Computed values

ordered InAs0.5Sb0.5 (space group P1, no. 1), Ge atom occupying a Sb lattice site (site 1 of 2), on 1 of 8 sublattice sites by DFT-PBEsol → substitution energy E_sub 0.8 eV
Sc3Cu2Ga9 (space group C2/m, no. 12), Y atom occupying a Sc lattice site (next to 2 Cu and 10 Ga), on 1 of 6 sublattice sites by DFT-PBEsol → substitution energy E_sub -0.3 eV
CaNb6Sn6 (space group P6/mmm, no. 191), Cd atom occupying a Sn lattice site (site 1 of 3), on 1 of 12 sublattice sites by hybrid DFT (HSE06) → substitution energy E_sub 1.7 eV
hexagonal perovskite barium nickelate, Re atom occupying a Ni lattice site, on 1 of 6 sublattice sites by vdW-DF-cx → substitution energy E_sub -2.5 eV
Y5Si3 (space group P63/mcm, no. 193), Sb atom occupying a Si lattice site, on 1 of 12 sublattice sites by DFT (LDA) (remark: doubtful: it includes the strain energy of another functional's geometry) → substitution energy E_sub -0.8 eV
Mg4IrRhSn2 (space group P-6m2), Ni substituting for Rh, 1 in 4 by BLYP (remark: doubtful: it includes the strain energy of another functional's geometry) → substitution energy E_sub 0.7 eV
NbRh (space group P4/mmm, no. 123), Sc atom occupying a Nb lattice site, on 1 of 16 sublattice sites by r²SCAN+rVV10 (remark: doubtful) → substitution energy E_sub -0.5 eV
Cs2Cu2ZrTe4 (space group C222, no. 21), Hf atom occupying a Zr lattice site, on 1 of 4 sublattice sites by BEEF-vdW (remark: doubtful: it includes the strain energy of another functional's geometry) → substitution energy E_sub 0.2 eV
MnCo2Al (space group Fm-3m), Pb substituting for Mn, 1 in 8 by DFT-PBEsol → substitution energy E_sub 2.4 eV
Y2RuAgC (space group P4/mmm, no. 123), Zr atom occupying an Y lattice site, on 1 of 12 sublattice sites by hybrid DFT (HSE06) → substitution energy E_sub 0.3 eV
Nb9Mo7 (space group Pm-3m, no. 221), Cr atom occupying a Mo lattice site (site 2 of 3), on 1 of 14 sublattice sites by hybrid DFT (HSE06) → substitution energy E_sub 1.6 eV
PZT 50/50 (space group R3m, no. 160), Au atom occupying a Pb lattice site (site 2 of 2), on 1 of 8 sublattice sites by WC (remark: doubtful: it includes the strain energy of another functional's geometry) → substitution energy E_sub 4.2 eV
YRhAl4Ge2 (space group R-3m, no. 166), Co atom occupying a Rh lattice site, on 1 of 4 sublattice sites by DFT (r2SCAN) → substitution energy E_sub 1.5 eV
FeAl5 (space group I4/mcm, no. 140), Hg atom occupying an Al lattice site (2-fold site), on 1 of 40 sublattice sites by r²SCAN+SOC → substitution energy E_sub 1.0 eV
Sr2SnO4 (space group P42/ncm), Pb substituting for Sr, 1 in 8 by hybrid DFT (HSE06) → substitution energy E_sub 4.1 eV
ordered ScSe0.25S0.75 (space group Pm-3m, no. 221), Hf atom occupying a Sc lattice site (next to 6 S), on 1 of 16 sublattice sites by PET-OMat-S (machine-learned potential) → substitution energy E_sub 1.4 eV
ordered Sr0.25Ca0.75Cu (space group P3m1, no. 156), Mg atom occupying a Ca lattice site (site 3 of 3), on 1 of 12 sublattice sites by DFT-PBEsol → substitution energy E_sub 0.5 eV
Ag3SbF12 (space group P-1, no. 2), Cl atom occupying a F lattice site (site 2 of 6), on 1 of 24 sublattice sites by DFT (LDA) (remark: doubtful: it includes the strain energy of another functional's geometry) → substitution energy E_sub 0.9 eV
BaAg2SnS3Se (space group P1), Hg substituting for Ag (site 2 of 2), 1 in 8 by r²SCAN+rVV10 (remark: doubtful: it includes the strain energy of another functional's geometry) → substitution energy E_sub 0.9 eV
SrAgSi (space group I-4m2), Au substituting for Ag, 1 in 10 by DFT-PBEsol → substitution energy E_sub -0.8 eV
Co2ZrSi2 (space group I4/mmm, no. 139), Zn atom occupying a Zr lattice site, on 1 of 5 sublattice sites by DFT-PBEsol → substitution energy E_sub 3.9 eV
Ca2HfO4 (space group Pbam, no. 55), Zr atom occupying a Hf lattice site, on 1 of 4 sublattice sites by rev-vdW-DF2 (remark: doubtful: it includes the strain energy of another functional's geometry) → substitution energy E_sub 0.4 eV
Ti4Al3 (space group Cmmm), Zn substituting for Al, 1 in 12 by AM05 (remark: doubtful: it includes the strain energy of another functional's geometry) → substitution energy E_sub 0.2 eV
Ruddlesden–Popper Sr3Ti2O7 (space group I4/mmm), Sb substituting for Ti, 1 in 8 by DFT (r2SCAN) → substitution energy E_sub 6.6 eV
fluorite-type cobalt disilicide, Cr atom occupying a Si lattice site, on 1 of 16 sublattice sites by DFT (LDA) (remark: doubtful: it includes the strain energy of another functional's geometry) → substitution energy E_sub 0.9 eV
Sr2Rh3Sn (space group R-3m, no. 166), Ba atom occupying a Sr lattice site, on 1 of 8 sublattice sites by PET-OMat-S (machine-learned potential) → substitution energy E_sub 0.4 eV
1T-titanium diselenide, Cd atom occupying a Ti lattice site, on 1 of 9 sublattice sites by rVV10 → substitution energy E_sub 3.5 eV
Zr5Te4 (space group I4/m, no. 87), N atom occupying a Te lattice site, on 1 of 12 sublattice sites by r²SCAN+SOC (remark: doubtful: it includes the strain energy of another functional's geometry) → substitution energy E_sub 0.6 eV
MgAu6 (space group P4/mmm), In substituting for Au (8-fold site), 1 in 24 by AM05 (remark: doubtful: it includes the strain energy of another functional's geometry) → substitution energy E_sub -0.7 eV
Ti3C2Si (space group P63/mmc, no. 194), Ga atom occupying a Si lattice site, on 1 of 8 sublattice sites by DFT (r2SCAN) → substitution energy E_sub 0.0 eV
Cd4Zn2STe5 (space group Cm, no. 8), P atom occupying a Te lattice site (site 1 of 5), on 1 of 15 sublattice sites by DFT-PBEsol → substitution energy E_sub 1.3 eV
Y8C3NSe4 (space group R-3m, no. 166), Cl atom occupying a Se lattice site (site 1 of 2), on 1 of 8 sublattice sites by PET-OMat-S (machine-learned potential) → substitution energy E_sub -0.2 eV